First-principles data

rev-vdW-DF2 run on cyclo[C(C(C)(CH3))CHCHC(CH2)CHCH]_ad → cyclo[C(C(C)(CH3))CHCHC(CH)CHCH]_ad + H_ad on the (10-11) surface of Ru (remark: this method missed its lab check) finished: activation barrier from the adsorbed reactant = 0.49 eV
RPBE//rev-vdW-DF2 run on the reaction H2O* → OH* + H* on Mo(110) precovered with 2.3 (Cp) per nm², 1.75 nm² cell finished: activation barrier from the adsorbed reactant = 0.45 eV, reverse activation barrier from the separately adsorbed products = 1.58 eV
optB88-vdW//rev-vdW-DF2 run on dissociation of adsorbed NH3 into NH2* and H* on Si-terminated NbSi2(10-12) (remark: the same calculation in rev-vdW-DF2 missed its lab check) finished: activation barrier from the adsorbed reactant = 1.07 eV, energy of the transition state relative to the gas-phase reactant = 0.19 eV
optB88-vdW//rev-vdW-DF2 run on reaction Rh(CH3C(O)CHC(CH2)O)(acac)2* → Rh(acac)2* + CH3C(O)CHC(CH2)O* on Rh(211), acac: acetylacetonate (remark: the same calculation in rev-vdW-DF2 missed its lab check) finished: activation barrier from the adsorbed reactant = 0.81 eV
rev-vdW-DF2 run on CHCHCH(a) → C2H2(a) + CH(a), NiAl(110), Al/Ni termination (remark: this method missed its lab check) finished: activation barrier from the adsorbed reactant = 0.96 eV
optB88-vdW//rev-vdW-DF2 run on reaction Mo((CH3)3CN)2(N(CH3)2)(NH2)* → Mo((CH3)3CN)2(NH2)* + N(CH3)2* on Mo/N-terminated β-Mo2N(001) (remark: the same calculation in rev-vdW-DF2 missed its lab check; the program warned about an electronic state) finished: activation barrier from the adsorbed reactant = 1.20 eV
r2SCAN+rVV10//rev-vdW-DF2 run on bond-breaking step that turns adsorbed CH3CH2CH2 into adsorbed CH3CH2CH plus hydrogen adatom on Al/Sc-terminated Al3Sc(111) (remark: the same calculation in rev-vdW-DF2 missed its lab check) finished: activation barrier from the adsorbed reactant = 0.96 eV
RPBE//rev-vdW-DF2 run on fragmentation of adsorbed SiHCH3 into CH3 and SiH adspecies on Si-terminated TiSi2(111), Strukturbericht C54 finished: activation barrier from the adsorbed reactant = 1.50 eV
rev-vdW-DF2 run on reaction star-C4* → CCC* + C* on Al/Rh-terminated RhAl(110), star-C4: three bare carbon atoms around a fourth (remark: this method missed its lab check) finished: activation barrier from the adsorbed reactant = 0.87 eV
optB88-vdW//rev-vdW-DF2 run on reaction CH2C(CH2)NC(CH3)NCCH2* → CH3C(N)NC(CH2)CH2* + CH2C* on Ni-terminated δ-Ni2Si(100) (axes b < a < c) (remark: the same calculation in rev-vdW-DF2 missed its lab check) finished: activation barrier from the adsorbed reactant = 1.35 eV
rev-vdW-DF2 run on reaction TiCpCl2* → TiCpCl* + Cl* on N/Ti-terminated TiN(100) (remark: this method missed its lab check) finished: activation barrier from the adsorbed reactant = 0.83 eV
optB88-vdW//rev-vdW-DF2 run on the reaction CH2* → CH* + H* on Ir(211) (remark: the same calculation in rev-vdW-DF2 missed its lab check) finished: activation barrier from the adsorbed reactant = 0.57 eV
RPBE//rev-vdW-DF2 run on elementary step CH2NC* → CH2* + CN* on the Ru/Si-terminated (110) surface of RuSi in the CsCl structure type finished: activation barrier from the adsorbed reactant = 0.82 eV
rev-vdW-DF2 run on reaction Al(N(CH3)2)(EtCp)* → Al(EtCp)* + N(CH3)2* on Al/Ir-terminated IrAl(110) (remark: this method missed its lab check; the barrier may be far too high, as the path may not begin at the reactant's lowest pose) finished: activation barrier from the adsorbed reactant = 1.06 eV
r2SCAN+rVV10//rev-vdW-DF2 run on the reaction CH3C(CH2)(CH3)N* → CH3C(CH3)N* + CH2* on Si-terminated TaSi2(10-12) (remark: the same calculation in rev-vdW-DF2 missed its lab check; the barrier may be far too high, as the path may not begin at the reactant's lowest pose) finished: activation barrier from the adsorbed reactant = 1.43 eV
rev-vdW-DF2 run on scission of surface-bound Si(CH3)(OH) into surface-bound CH3 and SiOH on W(110) (remark: this method missed its lab check) finished: activation barrier from the adsorbed reactant = 0.58 eV
r2SCAN+rVV10//rev-vdW-DF2 run on the reaction C2* → 2 C* on Si-terminated PtSi(011) (axes b < a < c) (remark: the same calculation in rev-vdW-DF2 missed its lab check; the surface itself rearranges) finished: activation barrier from the adsorbed reactant = 2.83 eV
optB88-vdW//rev-vdW-DF2 run on breakdown of CHC already adsorbed on copper (111) into CH* and adsorbed C (remark: the same calculation in rev-vdW-DF2 missed its lab check; the saddle has no imaginary mode on a rigid slab) finished: activation barrier from the adsorbed reactant = 2.80 eV
r2SCAN+rVV10//rev-vdW-DF2 run on the reaction Cu(C2H4)* → Cu* + C2H4* on Al-terminated θ-CuAl2(001) (remark: the same calculation in rev-vdW-DF2 missed its lab check) finished: activation barrier from the adsorbed reactant = 0.16 eV
r2SCAN+rVV10//rev-vdW-DF2 run on bond-breaking step that turns adsorbed CH3NCH2 into adsorbed CH2NCH2 plus hydrogen adatom on Hf/N-terminated HfN(100) (remark: the same calculation in rev-vdW-DF2 missed its lab check; the program warned about an electronic state) finished: activation barrier from the adsorbed reactant = 0.57 eV, energy of the transition state relative to the gas-phase reactant = -1.86 eV
RPBE//rev-vdW-DF2 run on reaction cyclo[CH2CH2CH2CH2CH2CH]* → cyclo[CH2CH2CH2CH2CHCH]* + H* on Si-terminated hexagonal MoSi2(10-11) finished: activation barrier from the adsorbed reactant = 1.58 eV
r2SCAN+rVV10//rev-vdW-DF2 run on Al(C2H5)2F* → Al(C2H5)F* + C2H5* on Al-terminated RuAl(100) (remark: the same calculation in rev-vdW-DF2 missed its lab check) finished: activation barrier from the adsorbed reactant = 1.21 eV, energy of the transition state relative to the gas-phase reactant = -1.15 eV
r2SCAN+rVV10//rev-vdW-DF2 run on reaction cyclo[C(CCH)CCHCHCH]* → cyclo[C(C)CCHCHCH]* + CH* on Ni/Si-terminated NiSi(111) (remark: the same calculation in rev-vdW-DF2 missed its lab check; a much lower path may exist) finished: activation barrier from the adsorbed reactant = 2.15 eV